First-principles data

According to GGA-PBEsol, Rb6Te2SeS (space group P3) has a static ε_r of 7.5.